Within WC, ordered Sr0.5Ca0.5Zr0.5Ti0.5O3 (P42/m, tetragonal) (remark: doubtful: it includes the strain energy of another functional's geometry) is found to have a ΔHf of -3.42 eV/atom. Within PET-MAD-S 1.6 (machine-learned potential), Ge7Si4Sn (P3m1, trigonal) is found to have a GH of 41.39 GPa, a polycrystalline Young's modulus (Hill) of 103.3 GPa, an elastic constant C11 of 126.0 GPa, an elastic constant C12 of 45.14 GPa, an elastic constant C13 of 29.37 GPa and an elastic constant C33 of 156.7 GPa. Au4Pd (C2/m, monoclinic) (+3% biaxial strain in the (010) plane, other dimensions held) was studied in DFT (PBEsol), where its average in-plane stress (tensile positive) equals 9.450 GPa. ordered Hf0.25Ti0.75O2 (C222, orthorhombic) was studied in hybrid DFT (HSE06), where its calculated bandgap energy equals 3.75 eV. ordered Mg0.5Zn0.5Cl2 (P-4m2, tetragonal) (+2% uniaxial strain along [110], other dimensions held) was studied in DFT (LDA), where its effective mass of electrons equals 0.41 mₑ. Within SevenNet-l3i5 (machine-learned potential), C3Ge2NbSi4 (P3m1, trigonal) (at 3 GPa) is found to have an atomic volume of 13.8 Å^3/atom. Within DFT (PBEsol), MgO3Zn2 (I-4m2, tetragonal) (+1% biaxial strain in the (100) plane) is found to have a static dielectric constant ε0 of 8.5. AlIn2NSb2 (Imm2, orthorhombic) was studied in PET-OMAD-S (machine-learned potential) (remark: without LO-TO splitting), where its highest phonon wavenumber at q = 0 (without LO–TO splitting) equals 776 1/cm.